First-principles data

DFT (r2SCAN) run on Ba8Ag2P [C2/m] finished: E_f = -0.35 eV/atom
DFT (r2SCAN) run on Sr4NiSn8 [Pmm2] finished: E_f = -0.45 eV/atom
DFT (r2SCAN) run on Na6SbF12 [R-3] finished: E_f = -2.64 eV/atom
r2SCAN+rVV10 run on In2GeI8 [C2/m] finished: E_f = -0.50 eV/atom
DFT (r2SCAN) run on Mn5Si3 [I4mm] finished: E_f = -0.24 eV/atom; vs measured: Mn5Si3 (D88, P63/mcm): formation enthalpy = -48 kcal/mol (298 K)
DFT (r2SCAN) run on NaPdPu2S4 [Cmcm] finished: E_f = -1.64 eV/atom
DFT (r2SCAN) run on Mg2Ag3 [Fdd2] finished: E_f = -0.15 eV/atom
DFT (r2SCAN) run on HfZr5 [P-62m] finished: E_f = 0.01 eV/atom